{"formula": "alpha-germanium", "case": "Ni interstitial (Ni_i), neutral, defect concentration 1 × 10²⁰ cm⁻³", "xc": "HSE06 (partly with r2SCAN force constants) + T-matrix and Boltzmann transport", "remark": "the same calculation in r2SCAN missed its lab check; rough, as an atom is too loosely held to be harmonic", "κL (300 K, massless defect, IFC perturbation only) [W/m·K]": 52.0}
{"formula": "ZB gallium monoarsenide", "case": "Mo on the Ga site (Mo_Ga), defect charge -1, carrier-phonon scattering not included", "xc": "HSE06 (partly with r2SCAN force constants) + T-matrix and Boltzmann transport", "remark": "the same calculation in r2SCAN missed its lab check on dopants that give free carriers; the defect's scattering is probably a little low; the change in the bonds probably reaches beyond the atoms calculated; from a small supercell, whose images affect the defect strongly", "κL at 300 K with 1 × 10¹⁷ defects/cm³ [W/m·K]": 46.2, "lattice component of the thermal conductivity at 300 K with 1 × 10¹⁸ defects per cm³ [W/m·K]": 46.1, "lattice heat conductivity for 1 × 10¹⁹ defects per cubic centimeter at 300 K [W/m·K]": 45.1, "κL at 300 K with 1 × 10²⁰ defects/cm³ [W/m·K]": 38.3, "300 K lattice thermal conductivity at a defect density of 1E21 cm-3 [W/m·K]": 21.0}